{"compound": "trigonal TaHf2S2Se4", "space_group": "No. 156", "method": "optB88-vdW", "density of states within about 0.2 eV of the Fermi energy [states/eV per atom]": 0.318}
{"compound": "orthorhombic Sr3SeTe2", "space_group": "No. 71", "method": "HSE06 hybrid DFT", "theoretical minimum direct band gap [eV]": 3.108}
{"compound": "monoclinic CuAgGa2Br8", "space_group": "No. 5", "method": "r2SCAN+D3(BJ)", "wavenumber of the lowest-lying optical phonon at the Brillouin zone centre (negative if imaginary) [cm-1]": 28.98, "mean high-frequency relative permittivity": 3.587, "polarization-averaged long-wavelength refractive index": 1.894}
{"compound": "orthorhombic CaCdZn2S4", "space_group": "No. 38", "system": "+1.5% uniaxial deformation along [100], cell otherwise fixed", "method": "PET-MAD-S 1.6 (machine-learned potential)", "E_strain [meV/atom]": 1.520, "uniaxial stress (tension positive) [GPa]": 1.367}
{"compound": "SnGeO4", "space_group": "I41md", "method": "r2SCAN+D3(BJ)-ATM", "highest Γ-point phonon frequency of the simulation cell [cm-1]": 836.6, "mixing energy relative to GeO2 and SnO2 in the P42/mnm structure [meV/atom]": 49.54}
{"compound": "rhombohedral Rh2Cu3", "space_group": "No. 166", "method": "PET-MAD-S 1.6 (machine-learned potential)", "average volume per atom [Å^3/atom]": 12.6}
{"compound": "rhombohedral ordered Mg0.8Hg0.2S0.2Te0.8", "space_group": "No. 160", "method": "r2SCAN meta-GGA", "formation energy from the elements [eV/atom]": -0.96}
{"compound": "PtCd2", "space_group": "Fm-3m", "method": "r2SCAN meta-GGA", "remark": "without LO-TO splitting", "maximum zone-center phonon frequency (no LO-TO splitting) [cm-1]": 135}